Calculated properties

| Crystal | Symmetry | System | Functional | Remark | Result |
|---|---|---|---|---|---|
| HfTaSe | P4/nmm | sheet, 3 layers | LDA | - | D(E) averaged from about 0.2 eV below to about 0.2 eV above E_F 0.608 states/eV per atom |
| Cs2KRhF6 | Fm-3m, cubic | sodium substituting for potassium, 1-in-4 replacement | HSE06 | doubtful: it includes the strain energy of another functional's geometry | substitution energy 0.35 eV |
| IrNi6CuAg4 | Imm2 | - | PET-OMat-S (machine-learned potential) | - | volume per atom 13.4 Å³ per atom |
| BaPt4Si4 | I4/m, tetragonal | - | HSE06 | - | D(E) averaged from about 0.2 eV below to about 0.2 eV above E_F 0.148 states/eV per atom |
| SrCuNiF6 | C2, monoclinic | - | PBEsol | - | G_VRH 23.49 GPa; Young's modulus E in the Hill approximation 63.33 GPa; maximum spin magnetic moment on a single atom 1.719 μ_B; Poisson's ratio (Voigt–Reuss–Hill average) 0.348; polycrystalline P-wave velocity 4.831 km/s; speed of sound (shear waves, polycrystal) 2.333 km/s |
| Ta2Co3Si | P63/mmc | - | HSE06 | doubtful: it includes the strain energy of another functional's geometry | ΔE_f -0.17 eV per atom |
| CrIr | P-6m2, hexagonal | palladium substituting for iridium, 1-in-18 replacement | r2SCAN | - | a-axis lattice constant 2.665 angstrom; c lattice constant 4.194 angstrom; mean distance between the dopant and its 12 nearest neighbours 2.646 angstrom; lattice volume change on a per-atom basis 0.068 % |
| Li4V4Os4Sn3Pb | P-43m, cubic | - | M08-SO | - | computed band gap 2.88 eV |
| MgCd4S3Se2 | P1 | neutral Se vacancy (site 2 of 2), 30-atom cell, from the pure elements | PBEsol | - | defect formation energy 2.55 eV |
| NiCu11Sn4 | Pmm2, orthorhombic | neutral interstitial carbon, 32-atom simulation cell | PBEsol | - | D(E) averaged from about 0.4 eV below to about 0.4 eV above E_F 0.273 states/eV per atom |
| TaTi5C4Si2 | P-3m1, trigonal | - | mBEEF | - | D(E) averaged from about 0.4 eV below to about 0.4 eV above E_F 0.306 states/eV per atom |
| TaNb3As2P2 | C2, monoclinic | neutral arsenic vacancy (site 1 of 2), 32-atom simulation cell | HSE06 | - | D(E) averaged from about 0.4 eV below to about 0.4 eV above E_F 0.263 states/eV per atom |
| Fe2CoAl | F-43m | (110) surface, 4.0 Å film | optB88-vdW | - | D(E) averaged from about 0.2 eV below to about 0.2 eV above E_F 0.985 states/eV per atom; spin polarization ratio near the Fermi energy -42.91 %; maximum spin magnetic moment on a single atom 2.434 μ_B |
| TiMn2S6 | - | neutral S vacancy (next to 2 Mn and 1 Ti) in a sheet, 27-atom cell | PBEsol | doubtful: the moment doesn't fit the electron count, so bands are partly filled on this k-mesh | D(E) averaged from about 0.4 eV below to about 0.4 eV above E_F 0.435 states/eV per atom; spin polarization ratio near the Fermi energy -21.87 %; net spin magnetisation per cell 14.35 μ_B; maximum spin magnetic moment on a single atom 2.618 μ_B |
| Na2Te2O7 | Imma, orthorhombic | magnesium substituting for sodium (site 1 of 2), 1-in-8 replacement | PBEsol | - | substitution energy -1.71 eV |
| GeNO2 | Pm | - | HISS | - | computed largest E_g near the Fermi energy 6.061 eV; computed ε(lowest unoccupied) − ε(highest occupied) 6.061 eV |
| Ag4CuIn | Cm, monoclinic | neutral interstitial hydrogen, 36-atom cell, chemical potentials of the pure elements | vdW-DF2 | doubtful: it includes the strain energy of another functional's geometry | defect formation energy 0.88 eV |
| NaBa3TaO6 | R-3c | Sb substituting for Ta, 1 in 4 | PET-OMat-S (machine-learned potential) | - | substitution energy 4.79 eV |
| In3GaAl2N6 | C2, monoclinic | zinc substituting for aluminum, 1-in-8 replacement | r2SCAN | - | a-axis lattice constant 10.44 angstrom; b-axis length 4.701 angstrom; c lattice constant 6.687 angstrom; mean distance between the dopant and its 4 nearest neighbours 2.036 angstrom; lattice volume change on a per-atom basis 0.650 % |
| VPd2NiGe2 | P-4m2, tetragonal | - | PBEsol | - | computed band gap 0.00 eV |
| NiPdTi2 | Pm | - | MACE-MPA-0 (machine-learned potential) | doubtful: the cell and its end members may not have kept one structure | mixing enthalpy with respect to P21/m NiTi and P21/m PdTi 48.61 meV per atom |
| FrNa2AsS4 | I-42m, tetragonal | tellurium substituting for sulfur, 1-in-16 replacement | PBEsol | - | substitution energy 0.80 eV |
| GaBNP | C2/m | sheet, 5 layers | HSE06+D3 | - | computed min. direct gap 2.958 eV |
| YAlN2 | Pna21 | (010) surface, 3.5 Å film | PBEsol | - | surface energy per unit area 1.36 J/m^2 |